DFT results

Q: What does PBE-D3 give for MOF-74(Zn) with 1 out of 6 Zn atoms replaced by Mg and H on the aromatic rings?
A: The PH3 binding energy (BE) is 66.0 kJ mol⁻¹, the CO2 binding energy (BE) is 41.6 kJ mol⁻¹, the largest pore cavity diameter d_LCD is 11.6 angstrom and the largest free sphere diameter is 11 angstrom.

Task: estimate the DFT code (rVV10) result for Zn-MOF-74 with Zn at 3 of the six metal sites and N on the linker rings.
Answer: PH3 binding energy (BE) 70.0 kJ mol⁻¹, CO2 binding energy (BE) 40.8 kJ mol⁻¹, largest pore cavity diameter d_LCD 11.4 angstrom and largest free sphere diameter 11 angstrom

Task: estimate the r²SCAN-D4 result for MOF-74(Cd) with 3 out of 6 Cd atoms replaced by Ni and H on the aromatic rings.
Answer: PH3 binding energy (BE) 90.6 kJ mol⁻¹, mass density 1.34 g/cm^3, largest pore cavity diameter d_LCD 11.7 angstrom and largest free sphere diameter 11 angstrom

Task: estimate the PBE-D3 result for MOF-74(Mg) with 1 out of 6 Mg atoms replaced by Ni and N on the aromatic rings.
Answer: PH3 binding energy (BE) 94.4 kJ mol⁻¹, mass density 0.981 g/cm^3, largest pore cavity diameter d_LCD 11.2 angstrom and largest free sphere diameter 10 angstrom

Q: What does PBE-D3 give for MOF-74(Mg) with 1 out of 6 Mg atoms replaced by Ni and F on the aromatic rings?
A: The PH3 binding energy (BE) is 98.7 kJ mol⁻¹, the CO2 binding energy (BE) is 44.2 kJ mol⁻¹, the largest pore cavity diameter d_LCD is 11.2 angstrom and the largest free sphere diameter is 9.7 angstrom.

Task: estimate the PBE-D4 result for Mg-MOF-74 with Mg at 1 of the six metal sites and N on the linker rings.
Answer: PH3 binding energy (BE) 60.1 kJ mol⁻¹, mass density 0.934 g/cm^3, largest pore cavity diameter d_LCD 11.5 angstrom and largest free sphere diameter 11 angstrom

Task: estimate the r²SCAN-D4 result for MOF-74(Mg) with 3 out of 6 Mg atoms replaced by Mn and F on the aromatic rings.
Answer: PH3 binding energy (BE) 65.6 kJ mol⁻¹, CO2 binding energy (BE) 54.1 kJ mol⁻¹, largest pore cavity diameter d_LCD 11.5 angstrom and largest free sphere diameter 10 angstrom

Q: What does the DFT code (rVV10) give for MOF-74(Mg) with 1 out of 6 Mg atoms replaced by Cd and F on the aromatic rings?
A: The PH3 binding energy (BE) is 80.9 kJ mol⁻¹, the CO2 binding energy (BE) is 51.2 kJ mol⁻¹ and the largest free sphere diameter is 10 angstrom.